DFT results

compound, space group, system, method, result
RbAuGeSe3, No. 12, -, r2SCAN+rVV10, effective hole mass parallel to b 0.54 m_0; hole effective mass at 9° from the a axis 1.1 m_0; effective mass of holes at 9° to the ab-plane normal 3.5 m_0
ScHf5N5, C2/m, -, r²SCAN, elastic modulus c46 -0.6 GPa
YHfIn6, No. 123, -, r²SCAN, interband ε_2 at 0.5 eV 127; interband ε_2 at 0.75 eV 54; interband ε_2 at 1 eV 26; interband ε_2 at 1.25 eV 22; interband ε_2 at 1.5 eV 29; interband ε_2 at 2 eV 26
CsMnCr(CN)6, F-43m, -, r2SCAN + SOC, orbital contribution to the Mn magnetic moment with spins oriented along the a axis -0.005 μB; orbital contribution to the Cr magnetic moment with spins oriented along the a axis -0.014 μB
La2Pd2Sb, No. 127, -, r²SCAN, average volume per atom 24.7 Å³ per atom
Mg2Ag6Sn, C2/m, 119Sn Mössbauer spectrum, r²SCAN, Sn isomer shift δ (vs. CaSnO3 or SnO2) 1.99 mm/s; Sn quadrupole splitting -0.59 mm/s; principal component of the electric field gradient at the tin site 6.86 ×10²¹ V/m²; quadrupole asymmetry parameter for tin 0.44
C8H8CuF6N4Sb, No. 2, -, r2SCAN+rVV10, F 2p electron count per atom (filled states) 5.6; centre of gravity of the occupied F 2p states with respect to the top of the valence band -5.47 eV
MgZr3C, Cmcm, -, r²SCAN, ρλ figure of merit along the worst transport axis 32.2 ×10⁻¹⁶ Ω m²